Computed values

At the r2SCAN on HSE06 geometries level, the (Cl(O)–Ge(Al)) defect complex in sapphire (Al₂O₃) (charge +1, spin 1/2, about C1 symmetry, nucleus: O with 3 Al at 1.86 to 1.98 Å and 1 Ge at 1.95 Å, 1.95 Å from the atom with the most spin) (remark: this charge is never the stable one; the sign means little, as η is near 1) shows a quadrupole coupling eQVzz/h of ¹⁷O of 2.56 MHz.
At the r2SCAN on HSE06 geometries level, the (Y(Zr)–V(O)) defect complex in zircon (ZrSiO₄) (charge 0, spin 1/2, about Cs symmetry, nucleus: O with 1 Si at 1.61 Å and 2 Zr at 2.15 to 2.30 Å, 1.61 Å from the atom with the most spin, mean of 2 alike) (remark: this charge is never the stable one) shows a quadrupole coupling eQVzz/h of ¹⁷O of -2.86 MHz and a net spin on the atom (in its Voronoi cell) of 0.057 electrons.
According to r2SCAN on HSE06 geometries, the (F(O)–Ti(Hf)) defect complex in ferroelectric orthorhombic HfO₂ (charge 0, spin 1/2, on the O site with 3 Hf at a mean 2.10 Å, about C1 symmetry, nucleus: O with 1 Ti at 2.09 Å and 3 Hf at 2.11 to 2.22 Å, 2.09 Å from the atom with the most spin) (remark: the electron may be partly the host's own) has a quadrupole coupling eQVzz/h of ¹⁷O of -0.76 MHz and a net spin on the atom (in its Voronoi cell) of 0.021 electrons.
At the r2SCAN on HSE06 geometries level, Cr(Zr) in monoclinic ZrO₂ (space group No. 14) (charge +1, spin 1/2, about C1 symmetry, nucleus: O with 1 Cr at 1.62 Å and 2 Zr at 2.43 to 2.58 Å, 1.62 Å from the atom with the most spin) shows a quadrupole coupling eQVzz/h of ¹⁷O of 0.90 MHz and a net spin on the atom (in its Voronoi cell) of -0.136 electrons.
At the r2SCAN on HSE06 geometries level, the (La(Zr)–V(O)) defect complex in ordered Hf₀.₅Zr₀.₅O₂ (space group No. 7) (polar orthorhombic phase, Hf and Zr in alternate (001) planes, charge 0, spin 1/2, on the O site with 1 Hf and 2 Zr at a mean 2.11 Å, about C1 symmetry, nucleus: O with 2 Hf at 2.05 to 2.13 Å and 1 Zr at 2.17 Å, 2.13 Å from the atom with the most spin) shows a quadrupole coupling eQVzz/h of ¹⁷O of 2.19 MHz and a net spin on the atom (in its Voronoi cell) of 0.033 electrons.
At the r2SCAN on HSE06 geometries level, the (B(Mg)–F(O)) defect complex in B1 MgO (charge -1, spin 1/2, about Cs symmetry, nucleus: O with 5 Mg at 1.95 to 2.05 Å, 2.82 Å from the atom with the most spin) shows a quadrupole coupling eQVzz/h of ¹⁷O of 1.85 MHz and a net spin on the atom (in its Voronoi cell) of 0.051 electrons.
At the r2SCAN on HSE06 geometries level, Os on Ge's site in rutile GeO2 (space group P42/mnm) (charge 0, spin 1, about D2h symmetry, nucleus: O with 3 Ge at 1.86 to 1.93 Å, 3.47 Å from the atom with the most spin, mean of 4 alike) shows a quadrupole coupling eQVzz/h of ¹⁷O of 7.83 MHz and a net spin on the atom (in its Voronoi cell) of 0.002 electrons.
According to r2SCAN on HSE06 geometries, Au(Ga) in monoclinic Ga₂O₃ (charge +1, spin 1/2, on the Ga site with 6 O at a mean 2.00 Å, about C1 symmetry, nucleus: O with 2 Ga at 1.87 to 2.00 Å and 1 Au at 2.00 Å, 2.0 Å from the atom with the most spin) (remark: the sign means little, as η is near 1) has a quadrupole coupling eQVzz/h of ¹⁷O of 8.18 MHz.
According to DD-PBE0 on HSE06 geometries, the (F(O)–Y(Hf)) defect complex in HfSiO₄ (space group No. 141) (charge +1, spin 1/2, about Cs symmetry, nucleus: O with 1 Si at 1.61 Å, 1 Y at 2.20 Å and 1 Hf at 2.23 Å, 2.98 Å from the atom with the most spin, mean of 2 alike) (remark: the sign means little, as η is near 1) has a quadrupole coupling eQVzz/h of ¹⁷O of -2.45 MHz.